Computed values

According to HSE06, K2CaCeTe4 (P2/m) has a theoretical least direct gap of 1.49 eV, a theoretical band gap with spin-orbit coupling of 0.92 eV and a theoretical least direct gap with spin-orbit coupling of 1.24 eV. According to r²SCAN, K2 Ni1 Rh2 Se6 (C2/m) has a theoretical least direct gap of 0.84 eV.